{"formula": "low-cristobalite SiO2 (101) facet terminated by single silanols at 4.9/nm²", "case": "Hf atom (in C10H11HfO; bonded to O and 10 C, and to O of the surface) of the adsorbed product of the step O-Hf(C5H5)2Cl* + H2O → O-Hf(C5H5)2(OH)* + HCl (earlier: HfCp2Cl2 binds at O-H and loses Cl as HCl), coverage 0.61 per nm²", "xc": "r2SCAN on r2SCAN+rVV10 geometries", "remark": "the product may have lower forms", "ground-state Bader charge of Hf [e]": 2.35, "Q_Bader of Hf (final state, incl. core-hole charge) [e]": 2.31, "Bader electron gain ΔN of the adsorbate in response to core ionization (overestimates the transferred charge)": 0.20}
{"formula": "bare monoclinic HfO2(-111)", "case": "surface Hf atom (bonded to 6 O, and to N of the adsorbate; 1.0 Å below the adsorbate-free surface's top heavy atom; one of 3 alike) beside the adsorbed product of the step Hf(NEtMe)4 → Hf(NEtMe)3* + NEtMe*, coverage 0.76 per nm²", "xc": "r2SCAN on r2SCAN+rVV10 geometries", "remark": "the product may have lower forms", "ground-state Bader charge of Hf [e]": 2.61, "Q_Bader of Hf (final state, incl. core-hole charge) [e]": 2.73, "difference between the highest and lowest initial-state Hf 4f7/2 shifts of like atoms [eV]": 0.29}
{"formula": "monoclinic HZO", "sg": "Pc, #7", "case": "C(O)–V(O), polar orthorhombic phase, Hf and Zr in alternate (001) planes, charge +2, on the O site with 2 Hf at 2.04 to 2.14 Å and 1 Zr at 2.17 Å and the O site with 2 Zr at 2.03 to 2.16 Å and 1 Hf at 2.13 Å, atom: Hf with 5 O at 2.07 to 2.14 Å and 1 C at 2.17 Å, 2.2 Å from the defect", "xc": "r²SCAN", "ground-state Bader charge of Hf [e]": 2.49, "change in Hf Bader charge relative to the perfect crystal [e]": -0.17}
{"formula": "amorphous HfO2 and amorphous SiO2 between TiN(001) electrodes with 1.7 more O per nm²", "case": "Hf atom (bonded to 6 O at 1.91 to 2.41 Å; 5.3 Å into the amorphous HfO2 from the electrode's outer plane) in a stack", "xc": "r²SCAN", "remark": "one small model of the interface", "ground-state Bader charge of Hf [e]": 2.69}